Simulation summary

formula  symmetry  method  result  experiment
ScAsO4·H2O  C2/c  DD-r²SCANH with spin-orbit coupling  calculated E$_{gap}$ 8.10 eV  -
B$_{2}$MoNb  Amm2  PBE  volume 10.9 Å3/atom  -
manganic fluoride (MnF$_{3}$)  R-3  r²SCAN+U+rVV10  ρ$_{calc}$ 3.76 g/cm^3; energy above the convex hull of competing phases 22 meV atom⁻¹  MnF3 (triclinic, distorted rhombohedral, P-1): density 3.66 g/cm³ (powder, X-ray diffraction)
Cd$_{4}$Sr  I4/mmm  r2SCAN  volume 25.6 Å3/atom  -
cubic rubidium magnesium trifluoride  -  r2SCAN  calculated E$_{gap}$ 8.34 eV  -
BiBr$_{6}$Cs$_{2}$In  P2$_{1}$/c  HSEsol  ΔE$_{f}$ -1.28 eV atom⁻¹  -
As$_{6}$Li$_{4}$Rh$_{7}$  Im-3m  PBE  volume 15.2 Å3/atom  -
Sr$_{2}$PaCmO$_{6}$  P2$_{1}$/c  r2SCAN  ΔE$_{f}$ -3.54 eV atom⁻¹  -
NiAs-type titanium(II) telluride  P6$_{3}$/mmc  PBEsol  total magnetic moment per atom 0.00 Bohr magnetons per atom  -
CaO$_{3}$Re  R-3c  BEEF-vdW  ΔE$_{f}$ -2.05 eV atom⁻¹  -
calcium tetrahydroborate (Ca(BH$_{4}$)$_{2}$)  P-4m2  r2SCAN  ρ$_{calc}$ 1.17 g/cm^3; energy above the convex hull of competing phases 20 meV atom⁻¹; cohesive energy per atom 3.40 eV atom⁻¹  Ca(BH4)2 (phase not stated): density 1.069 g/cm³
ZrPtP  P63/mmc  r2SCAN  total magnetic moment per atom 0.00 Bohr magnetons per atom  -
ordered Mg$_{0.25}$Hg$_{0.75}$Se  P-4m2  r²SCAN+rVV10  volume 28.2 Å3/atom  -
IrTh  Cmcm  r2SCAN  total magnetic moment per atom 0.00 Bohr magnetons per atom  -
avogadrite (KBF4)  Pnma  r2SCAN  ρ$_{calc}$ 2.60 g/cm^3; energy above the convex hull of competing phases -279 meV atom⁻¹; cohesive energy per atom 5.01 eV atom⁻¹  density 2.559 g/cm³ (293 K)
Ca$_{2}$FeNbO$_{6}$  R3  r²SCAN+U  ρ$_{calc}$ 4.27 g/cm^3; energy above the convex hull of competing phases 54 meV atom⁻¹  -